DFT results

Within r²SCAN with spin–orbit coupling, Sc2BaS4 in Pnma is found to have a undoped Seebeck coefficient (900 K) of -306 μV/K.